First-principles data

interstitial O near the interface of amorphous HfO2 on amorphous InGaZnO4 (0.8 Å into the amorphous InGaZnO4 from interface 2, bonded to 1 Hf + 1 In + 1 O at charge +1, bonded to 1 Ga + 2 Hf at charge -2) was studied in TASK (remark: one site in one model; includes a wider rearrangement of the stack; the defect moves or rebonds away from this site; not converged with the cell's size; its depth differs with its charge; the same calculation in HSE06 missed its lab check), where its Hubbard U of the defect level, U_eff, with q = -1 as the middle charge state equals -1.48 eV.